Q: What does r2SCAN give for Ir2MoAl in P4/mmm?
A: The electrons per atom (filled shells, Ir 5d) is 8.0, the band centre from the Fermi level (filled shells, Ir 5d) is -3.71 eV, the electrons per atom (filled shells, Mo 4d) is 5.1, the band centre from the Fermi level (filled shells, Mo 4d) is -3.24 eV, the electrons per atom (filled shells, Al 3p) is 2.2 and the band centre from the Fermi level (filled shells, Al 3p) is -5.19 eV.

Task: estimate the r2SCAN+U result for LiO₇P₂Ti in P2₁, no. 4.
Answer: electron mass (at 3° from a) 8.1 m_e and electron mass (along b) 26 m_e

Q: What does r2SCAN give for Mg₄Y₃ in I4/mmm, no. 139?
A: The log moment slope with log volume is 6.14 and the hydrostatic bulk modulus is 40.0 GPa.

Q: What does r2SCAN give for AuCuInRh in Pmmm, no. 47?
A: The shear modulus is 62.8 GPa, the Young's modulus is 167 GPa, the Poisson ratio is 0.33, the density is 12.7 g/cm³, the hydrostatic bulk modulus is 161 GPa and the universal anisotropy index is 0.56.

Q: What does HSE06 give for AsCaCdH in R3̄m, no. 166?
A: The calculated band gap is 1.6 eV.

Q: What does r2SCAN give for AlPd₂Y₂ in C2/c, no. 15?
A: The elastic constant (C11) is 148 GPa, the elastic constant (C12) is 78.2 GPa, the elastic constant (C13) is 72.1 GPa, the elastic constant (C22) is 133 GPa, the elastic constant (C23) is 82.4 GPa and the elastic constant (C33) is 132 GPa.

Task: estimate the r2SCAN+SOC result for CsF₅Pb₂ in I4/mmm, no. 139.
Answer: valence spin splitting 0.00 meV, valence spin splitting coefficient α 0.00 eV Å, conduction spin splitting 0.00 meV and conduction spin splitting coefficient α 0.00 eV Å

Task: estimate the r2SCAN result for BiCY₂ in R3̄m, no. 166.
Answer: absorption of a small sphere in water (400 to 700 nm) 23 μm²/μm³ and absorption of a small sphere in water (700 to 1350 nm) 5.5 μm²/μm³